Computed values

[r2SCAN+rVV10] α-cristobalite SiO2(101) with 2.4 OSiMe3 and 2.4 OH per nm², C atom (in a molecule with no bond to the surface; bonded to H and 2 N; C-N 1.32 to 1.35 Å) of intact adsorbed 1,2,4-triazole, coverage 0.61 per nm² (remark: one of several forms of this termination): C-H bond distance = 1.08 Å, vertical offset Δz from the highest non-H atom of the pre-adsorption surface = -0.2 Å
[ωB97M-V//ωB97X-D3(BJ)] gas-phase ligand exchange V(N(CH₃)₂)4 + AlH₃ → VH(N(CH₃)₂)3 + AlH₂(N(CH₃)₂): Eckart tunnelling correction κ for the highest-energy TS at 100 °C = 1, Eckart tunnelling correction κ for the highest-energy TS at 200 °C = 1, Eckart tunnelling correction κ for the highest-energy TS at 300 °C = 1, Eckart tunnelling correction κ for the highest-energy TS at 400 °C = 1